DFT results

Compound; Symmetry; Case; Method; Result
hexagonal ReMo2Se2Te4; P-6m2; -; LDA; density of states within about 0.2 eV of the Fermi level 0.290 states/eV per atom
orthorhombic potassium aurate; Cmcm; under biaxial strain of +1.5% in the (001) plane; PBEsol; static dielectric constant 6.7
hexagonal gallium phosphide; -; under biaxial strain of +1.5% in the (11-20) plane; GFN1-xTB (tight binding); "energy relative to the unstrained cell 4.441 meV/atom; mean in-plane stress, positive in tension 2.074 GPa"
trigonal ordered Sn0.5Ge0.5; P-3m1; -; HSE06; computed band gap 0.00 eV